Simulation summary

Formula	Symmetry	Case	Theory	Remark	Result	measured
Zr<sub>2</sub>CN	P3m1	neutral zirconium vacancy defect (site 3 of 6), 36 atoms per supercell, pure elements as reference	LDA	doubtful: it includes the strain energy of another functional's geometry	defect formation enthalpy ΔH<sub>f</sub> 6.96 eV	-
Sc2S3	C2/c	neutral O interstitial, 30-atom cell	LDA	-	theoretical widest gap in the density of states around E<sub>F</sub> 1.068 eV; theoretical HOMO-LUMO gap 1.068 eV	undoped Sc2S3 (Fddd): band gap = 2.8 eV
Al<sub>5</sub>V	P6<sub>3</sub>22	(10-10) surface, t<sub>film</sub> = 12.6 Å	PBEsol	-	vacuum work function 3.95 eV	-
In<sub>3</sub>P<sub>2</sub>As	P6<sub>3</sub>mc	(10-10) surface, t<sub>film</sub> = 7.3 Å	HSEsol	-	ionization energy 5.46 eV	-
Ir<sub>3</sub>TiCa<sub>2</sub>	P6<sub>3</sub>/mmc	manganese-for-titanium substitution, 1 out of 6	PBEsol	-	lattice parameter a 5.518 Å; c 8.015 Å; mean dopant-site bond length (CN = 6) 2.567 Å; volume change per atom -0.547 %	-
Ni<sub>9</sub>CoFe<sub>2</sub>	P4/mmm	manganese-for-cobalt substitution, 1 out of 4	r2SCAN	-	substitution energy -1.03 eV	-
In<sub>7</sub>As<sub>2</sub>Sb<sub>5</sub>	P1	sulfur-for-arsenic substitution (site 2 of 2), 1 out of 4	vdW-DF2	doubtful	substitution energy -0.67 eV	-
Cu<sub>3</sub>Ag<sub>7</sub>	P4/mmm	-	SOGGA	-	average DOS within approximately ±0.2 eV of the Fermi level 0.280 states/eV per atom	-
Hf2CoSn	P21/m	(100) surface, 16.3 Å film	r2SCAN+rVV10	-	average DOS within approximately ±0.2 eV of the Fermi level 0.692 states/eV per atom	-
CsCl-type CoSi	Pm-3m	gold-for-cobalt substitution, Au doping level: 6.25%	PBEsol	-	average DOS within approximately ±0.4 eV of the Fermi level 0.729 states/eV per atom; spin polarization ratio near the Fermi energy -26.45 %; total magnetic moment per cell 5.713 Bohr magnetons; maximum atom-resolved spin moment 0.539 Bohr magnetons	-
Cu<sub>2</sub>Zr<sub>2</sub>Si<sub>2</sub>AsP	P4mm	neutral copper self-interstitial, 32-site supercell	LDA	-	average DOS within approximately ±0.4 eV of the Fermi level 0.244 states/eV per atom	-
ScPd	-	(110) film, about 9 Å thick, with Y for the outermost Sc	HSE06	-	average DOS within approximately ±0.2 eV of the Fermi level 0.628 states/eV per atom	-
Ta2Nb2Ru	I4/mmm	(101) surface, 9.4 Å film	HSE06	-	vacuum work function 3.38 eV	-
Cr<sub>2</sub>WTa	Fm-3m	(110) surface, t<sub>film</sub> = 8.6 Å	rev-vdW-DF2	-	vacuum work function 4.93 eV	-
InAg<sub>2</sub>ScO<sub>4</sub>	P-3m1	(10-10) surface, t<sub>film</sub> = 11.2 Å	HSE12s	-	theoretical min. direct gap 2.826 eV	-
InNaK<sub>2</sub>Br<sub>4</sub>	P2/m	lead-for-indium substitution, 1 out of 4	LDA	-	total magnetic moment per cell 1 Bohr magnetons; maximum atom-resolved spin moment 0.269 Bohr magnetons	-
TaTi	P4/nmm	-	PBEsol	-	cell volume per atom 17.1 A^3/atom	-
Zn<sub>6</sub>Au<sub>6</sub>Ca	C2/m	gallium-for-zinc substitution (site 2 of 2), 1 out of 12	r2SCAN	-	average DOS within approximately ±0.4 eV of the Fermi level 0.273 states/eV per atom	-
Sb<sub>2</sub>AsS<sub>2</sub>	-	2D sheet	HSE06	-	theoretical widest gap in the density of states around E<sub>F</sub> 1.666 eV; theoretical HOMO-LUMO gap 1.666 eV	-
B2 HgCa	-	(110) surface, t<sub>film</sub> = 10.5 Å	PBEsol	-	E<sub>surf</sub> 0.68 J m-2	-
NiRh<sub>9</sub>Mn<sub>2</sub>	P4/mmm	cobalt-for-nickel substitution, 1 out of 4	MACE-MPA-0 (machine-learned potential)	-	substitution energy 0.08 eV	-
Al<sub>3</sub>PtRu<sub>4</sub>Ti<sub>2</sub>	R3m	(11-20) surface, t<sub>film</sub> = 6.4 Å	r2SCAN	-	vacuum work function 4.67 eV	-
LiSb<sub>3</sub>O<sub>4</sub>Cl<sub>2</sub>	Amm2	-	HSE06	-	lattice parameter a 5.282 Å; b-axis lattice constant 5.291 Å; c 11.82 Å; crystal density 5.096 g/cc; average nearest-neighbour interatomic distance 2.313 Å; shortest interatomic distance 2.063 Å	-
TiLu<sub>2</sub>MgO<sub>6</sub>	P2<sub>1</sub>/c	neutral titanium vacancy defect, 40 atoms per supercell, pure elements as reference	PET-OMat-S (machine-learned potential)	-	defect formation enthalpy ΔH<sub>f</sub> 14.73 eV	-
Zn<sub>6</sub>AgPd<sub>2</sub>	P-62m	(10-10) surface, t<sub>film</sub> = 19.2 Å	vdW-DF-C09	-	vacuum work function 4.17 eV	-
K<sub>2</sub>HTiF<sub>7</sub>	P2<sub>1</sub>/m	vanadium-for-titanium substitution, 1 out of 4	BEEF-vdW	-	total magnetic moment per cell 1 Bohr magnetons; maximum atom-resolved spin moment 0.936 Bohr magnetons	-
TaPd9Ga2	P4/mmm	neutral Ga-on-Ta antisite, 48-atom cell	r2SCAN+SOC	-	average DOS within approximately ±0.4 eV of the Fermi level 0.457 states/eV per atom	-
Ti<sub>3</sub>C	Immm	(010) surface, t<sub>film</sub> = 12.5 Å	PET-OMat-S (machine-learned potential)	-	E<sub>surf</sub> 1.71 J m-2	-
BiAu	-	(10-10) surface slab, around 12 Å in thickness	HISS	-	vacuum work function 4.10 eV	-
L21 FeCo<sub>2</sub>Si	-	rhodium-for-silicon substitution, 1 out of 8	r2SCAN	doubtful	average DOS within approximately ±0.4 eV of the Fermi level 0.354 states/eV per atom; total magnetic moment per cell 47.2 Bohr magnetons	-
W3Mo	Fm-3m	neutral W vacancy (next to 4 Mo and 4 W), 32-atom cell	HSE06	doubtful	average DOS within approximately ±0.4 eV of the Fermi level 0.356 states/eV per atom	-
Pt2AuTe3	P-3m1	(0001) surface, 5.1 Å film	r2SCAN+SOC	doubtful	vacuum work function 4.97 eV	-